Computed values

tetragonal WSi$_2$ [I4/mmm], V_Si–N complex, 1 Si and 4 W around the nitrogen atom
functional: r2SCAN
N vibrational energy ħω (lowest of three modes, frozen host lattice): 55 meV
energy quantum of the second-highest of the three localised nitrogen vibrations with the host held fixed: 55 meV
energy of the highest of the three local vibrational modes of N in a frozen host lattice: 66 meV